First-principles data

HSE06 gives the point defect Ag_Hf in monoclinic HfO₂ (charge 0, spin 1/2, about C1 symmetry, nucleus: O with 1 Ag at 1.97 Å and 2 Hf at 2.09 to 2.12 Å, 2.76 Å from the atom with the most spin) a p-orbital spin population in the atom's PAW sphere of 0.019 electrons.

r²SCAN predicts that a Zn atom (neighbours O at 1.92, 1.95 and 2.16 Å; H at 1.58 Å; nearest metal Ga at 2.84 Å; 1.58 Å from the defect) at an O vacancy holding one H (charge -1; as H on metal; the missing O was bonded to 2 Ga and 1 Zn; nearest metals Ga at 1.5 Å, Ga at 1.5 Å, Zn at 2.0 Å, Zn at 3.8 Å and In at 3.8 Å) in amorphous form of InGaZnO₄ (remark: such values missed their lab check; a learned potential made the glass; metals trap two of the electrons, and in HSE06 such forms are almost never as stable as charge +1) has a ⁶⁷Zn quadrupolar coupling constant C_Q of 35.0 MHz and a η (EFG) of 0.40.

dielectric-dependent r²SCAN hybrid on r²SCAN geometries gives Cd_Ga at the As core of the 90° Shockley partial dislocation in cubic GaAs (space group No. 216) (Burgers vector 1/6⟨112⟩, line along ⟨110⟩, glide plane (111), core structure: glide set, with the double-period reconstruction, one defect per 16.0 Å of line) (remark: the same calculation in r2SCAN missed its lab check in Si; includes the potential of a charged line, which depends on the cell) an E_b to the dislocation (q = -1, E_b > 0 attractive) of 0.75 eV.

r²SCAN+rVV10 gives a slab model of the monoclinic Hf₀.₅Zr₀.₅O₂ (110) surface (P21/c, free-standing, 8 cation layers) (cations ordered in alternating Hf and Zr planes, 1 HCl per surface, in-plane cell area 38 Å²) (remark: the same calculation in HSE06 missed its lab check; sensitive to the arrangement of H; the k-mesh can miss a band edge) a bulk-referenced ionization potential on the side with the higher vacuum level of 8.21 eV and an ionisation energy from the bulk band edge (face with the lower vacuum level) of 8.09 eV.

RPBE on r²SCAN geometries predicts that the point defect Ir_Mo in orthorhombic Mo₂C (space group No. 60) (rich limits from the elemental reference phases or the onset of spontaneous vacancy formation, neglecting secondary compound phases) (remark: not checked against measurements) has a defect formation energy of dissolved Ir, Mo-rich chemical potentials, bulk Ir reference of 1.19 eV and a defect formation energy of dissolved Ir, C-rich chemical potentials, bulk Ir reference of 0.91 eV.

BEEF-vdW on rescaled rev-vdW-DF2 geometries predicts that Br_Al in NiAl(100) (Al termination, depth 2.9 Å) (remark: the same calculation in rev-vdW-DF2 missed its lab check on pure metals; run without spin, though it may be magnetic) has a segregation energy relative to the equivalent site 5.7 Å below the surface (negative if this site is favored) of -0.34 eV.

binary-encounter-Bethe (BEB) theory on G0W0 levels//ωB97X-D3(BJ) predicts that gaseous SnCl4(NCMe) (name: (acetonitrile)tetrachlorotin) (remark: not checked against measurements) has a Maxwell-averaged electron ionisation rate coefficient ⟨σv⟩ at T_e = 2 eV of 4.3e-16 m³/s, a Maxwell-averaged electron ionisation rate coefficient ⟨σv⟩ at T_e = 3 eV of 4.2e-15 m³/s, a Maxwell-averaged electron ionisation rate coefficient ⟨σv⟩ at T_e = 5 eV of 3.1e-14 m³/s and a Maxwell-averaged electron ionisation rate coefficient ⟨σv⟩ at T_e = 10 eV of 1.7e-13 m³/s.

ωB97M-V/C-PCM//B3LYP-D4 with no outer waters and a literature proton hydration energy gives the acid dissociation [Pd(C₃H₂O₄)(H₂O)₂] ⇌ [Pd(C₃H₂O₄)(OH)(H₂O)]⁻ + H⁺ in water (ligand, in any protonation state: malonate) (remark: the same calculation in ωB97M-V/SMD missed its lab check) a dissociation constant (pKa, 25 °C) of 3.8.

PBE0-D3(BJ)//ωB97X-D3(BJ) predicts that the gas-phase ligand exchange Rh(C2H4)2(acac) + AlCl3 → Rh(C2H4)2Cl + Al(acac)Cl2 (acac: acetylacetonate) (remark: not checked against measurements) has a singlet TS enthalpy at 298 K with respect to the isolated reactants (step 1 of 2) of -30.0 kJ mol⁻¹.

harmonic transition-state theory on RPBE//rev-vdW-DF2 gives the reaction Cu(CF3C(O)CC(CF3)O)(hfac)* → Cu(hfac)* + CF3C(O)CC(CF3)O* on Al/Cu-terminated θ-CuAl2(101) (hfac: hexafluoroacetylacetonate) a base-10 logarithm of the per-site reverse rate constant in s⁻¹ at 300 °C and unit coverages of 5.9.

RPBE//r²SCAN+rVV10 gives the removal of one surface atom as SiS(g) on (010) surface of NiSi (indexed in Pnma with b as the shortest axis), initially clean, following adsorption of 10.6 sulfur atoms per nm² (1.13 nm² surface cell) (remark: not checked against measurements; a rebuilt layer, which a real surface needn't reach; an upper bound; the starting surface has a lower form) an energy cost of removal at the easiest site found, with any ligands abstracted from the surface of 2.27 eV.

LAK on r²SCAN geometries gives a Ga atom (bonded to 4 O at 1.82 to 1.91 Å) in amorphous In-Ga-Zn oxide (In:Ga:Zn = 1:2:1) (defect-free, quenched sample 8) (remark: such values missed their lab check; a learned potential made the glass; the sign means little, as η is near 1) a C_Q(⁷¹Ga) of -9.9 MHz.

r²SCAN+rVV10 with HSE06 band edges gives the point defect Naᵢ in orthorhombic Sb₂Se₃ (space group No. 62) (atoms exchanged with reservoirs of the pure elements) (remark: a lower state may be missing; not checked against measurements) a defect formation energy with E_F halfway between the VBM and CBM of -1.29 eV and a q minimizing the formation energy E_f(q) at E_F = E_g/2 above the VBM of 1 e.

r²SCAN gives the Hᵢ–Pd_Si pair in Si (most stable geometry for each charge state) (remark: the spin is unsure) a charge-state transition level (0/-) referenced to the VBM of 0.63 eV, a pressure coefficient of ε(0/-1) − E_V of -5 meV/GPa and a pressure coefficient of the energy separation from the (0/-1) level up to the CBM of -13 meV/GPa.

LAK on r²SCAN geometries predicts that Tl-doped 4H-SiC (P6₃mc, 3.0×10²¹ cm⁻³, 6.25% of Si sites substituted) (neutral dopant in a periodic supercell, hexagonal site with 4 C neighbors, undoped r2SCAN lattice parameters, 3m site symmetry, without SOC) (remark: not checked against measurements; another form is close in energy, and other methods may prefer it; its carriers are neither clearly free nor bound; the valence band edge is ill-defined) has a calculated lowest min.-spin in-gap IB mean energy, E − E_VBM of 0.10 eV, a calculated minimum energy of the lowest spin-minority impurity band in the band gap, measured from the valence band maximum of -0.25 eV, a calculated upper band edge of the lowest minority-channel dopant band within the bandgap, referenced to the VBM of 1.07 eV, an electron filling of the lowest-energy minority-spin impurity band in the bandgap of 85 %, a fraction on Tl of the lowest minority-spin impurity band in the gap of 19 % and a lowest minority-spin in-gap IB weight on Tl's neighbors of 41 %.

r²SCAN gives a Ga atom (bonded to 4 O; 2.46 Å from the defect) at interstitial H (charge +1; as a hydroxyl; nearest metals Ga at 2.5 Å, Ga at 2.5 Å, Ga at 2.8 Å, Zn at 3.1 Å and Zn at 3.3 Å) in amorphous GaZnO_x (Ga/Zn = 5/1) (remark: not checked against measurements; a learned potential made the glass; without the cell's charged background, about 0.2 eV higher per unit of positive charge; with the core hole its sign may differ) a ΔE_B(Ga 1s, initial state) with respect to the pristine-film Ga average of 0.19 eV and an initial-state Ga 1s core-level shift (CLS) from the same atom's binding energy in the pristine structure of 0.50 eV.